Computed values

r2SCAN+rVV10//rev-vdW-DF2 run on bond scission in (CH3)2NNH2* to give N(CH3)2* and NH2* on Ru(0001) with a pre-existing CH3 adlayer of density 5.9 nm⁻², slab cell with a surface area of 1.02 nm² (remark: the same calculation in rev-vdW-DF2 missed its lab check on clean surfaces' barriers; any barrier to entering the layer is left out) finished: TS energy vs. gas-phase reactant = -0.53 eV
RPBE//rev-vdW-DF2 run on surface reaction Mo(acac)3(ads) → Mo(acac)2(ads) + acac(ads) on Mo(110) at an initial O coverage of 9.1 nm⁻², 1.75 nm² cell, acac: acetylacetonate (remark: a lower path may have been missed) finished: TS energy vs. gas-phase reactant = 0.67 eV
rev-vdW-DF2 run on reaction Co(iPr-dad)2* → Co(CH3CH(CH3)NCHCNCH(CH3)CH3)(iPr-dad)* + H* on Si-terminated CoSi2(111) precovered with 0.7 iPr-dad per nm², 1.49 nm² cell, iPr-dad: 1,4-diisopropyl-1,4-diazabutadiene (remark: this method missed its lab check on clean surfaces' barriers; any barrier to entering the layer is left out) finished: TS energy vs. gas-phase reactant = -0.32 eV
rev-vdW-DF2 run on the reaction (CH3)2NNH2* → CH3N(CH2)NH2* + H* on Rh(111) precovered with 1.9 (EtCp) per nm², 1.57 nm² cell (remark: this method missed its lab check on clean surfaces' barriers; any barrier to entering the layer is left out) finished: TS energy vs. gas-phase reactant = -0.43 eV
RPBE//rev-vdW-DF2 run on decomposition of adsorbed IrCl(CO)3 to adsorbed IrCl(CO)2 and adsorbed CO on Ir(111) with 15.5 preadsorbed Zn atoms per nm², slab cell with a surface area of 1.03 nm² (remark: the barrier may be too high, as the path starts above the reactants' lowest state; the path may rise further; only an estimate, as no saddle converged; further bonds break past the saddle) finished: TS energy vs. gas-phase reactant = 0.73 eV
optB88-vdW//rev-vdW-DF2 run on reaction Pt(CH3)3(Cp)* → Pt(CH3)3* + (Cp)* on Si-terminated PtSi(011) (axes b < a < c) precovered with 17.7 Pt per nm², slab cell with a surface area of 1.58 nm² (remark: the same calculation in rev-vdW-DF2 missed its lab check on clean surfaces' barriers; the barrier may be far too high, as the path may not begin at the reactant's lowest pose; the surface itself rearranges) finished: TS energy vs. gas-phase reactant = -1.59 eV
r2SCAN+rVV10//rev-vdW-DF2 run on reaction Cu(P(CH3)3)(acac)* → Cu(P(CH3)3)* + acac* on Al-terminated θ-CuAl2(001) precovered with 16.4 H per nm², 1.83 nm² cell, acac: acetylacetonate (remark: the same calculation in rev-vdW-DF2 missed its lab check on clean surfaces' barriers; the surface itself rearranges; the layer rearranges into a higher form than its reference, and a lower one may exist; may include a further rebuilding of the surface; further bonds break past the saddle) finished: TS energy vs. gas-phase reactant = -2.65 eV
r2SCAN+rVV10//rev-vdW-DF2 run on surface reaction SiCl4_ad → SiCl3_ad + Cl_ad on Si-terminated WSi2(112) (tetragonal phase) in the presence of 2.4 coadsorbed O per nm², slab cell with a surface area of 1.24 nm² (remark: the same calculation in rev-vdW-DF2 missed its lab check on clean surfaces' barriers; the layer has a lower arrangement that the search missed; counts from the reactant's rearranged layer; the top may be too high, as its layer is in a higher form than the reactant's) finished: TS energy vs. gas-phase reactant = 0.56 eV